[optB88-vdW//rev-vdW-DF2] Rh(hfac)(CO)2* → Rh(CF3C(O)CC(CF3)O)(CO)2* + H* step on a rhodium(211) surface precovered with 4.5 silicon atoms per nm², 1.78 nm² cell, hfac: hexafluoroacetylacetonate (remark: the same calculation in rev-vdW-DF2 missed its lab check on clean surfaces' barriers; it binds differently on the clean surface): ETS(covered) − ETS(clean), both relative to the gas phase = 0.22 eV
[RPBE//rev-vdW-DF2] the reaction CH3CH2OH* → CH2CH2OH* + H* on Ir(111) precovered with 1.9 (EtCp) per nm², 1.61 nm² cell (remark: it binds differently on the clean surface; the clean surface's cell may differ in width): ETS(covered) − ETS(clean), both relative to the gas phase = 0.37 eV
[optB88-vdW//rev-vdW-DF2] reaction Mo((CH3)3CN)2Cl2* → Mo((CH3)3CN)2Cl* + Cl* on Mo(110) precovered with 2.3 (CH3)3CN per nm², 1.75 nm² cell (remark: the same calculation in rev-vdW-DF2 missed its lab check on clean surfaces' barriers; the saddle has no imaginary mode on a rigid slab; the clean surface's value is doubtful): ETS(covered) − ETS(clean), both relative to the gas phase = 1.86 eV
[rev-vdW-DF2] the reaction CH3CH2I* → CH3CHI* + H* on Ru(0001) precovered with 5.9 Cl per nm², 1.02 nm² cell (remark: this method missed its lab check on clean surfaces' barriers; the barrier may be too high, as the path starts above the reactants' lowest state; the clean surface's value is doubtful): ETS(covered) − ETS(clean), both relative to the gas phase = 1.09 eV